Simulation summary

1. MnPt7Ge2 (space group I4/mmm): r²SCAN largest atomic moment 4.17 μB, magnetisation 0.00 T, size of the spin polarisation at Fermi level 0.00 %, lead of parallel spins over the best other order -9 meV per magnetic atom
2. orthoferrite SmFeO3(121) surface: r²SCAN (remark: 4f levels left out) ionization potential 5.31 eV
3. Rh2Al5 (space group P63/mmc, hexagonal): PBEsol+DMFT at 600 K with a fixed double counting magnetic ions' share of the states at the poorer edge of the gap by DMFT, taken as 0 if there is no gap or a wide band sets it 0.00 %
4. Al2SnO5 (space group Pnnm, orthorhombic): r²SCAN net magnetic moment 0.00 μB per atom